C5Si (P3m1), +1.5% biaxial strain in the (0001) plane by Tersoff (force field) (remark: doubtful: it relaxed to a cell whose proportions differ from the given one's by over 8%) -> V/N 9 Å³ per atom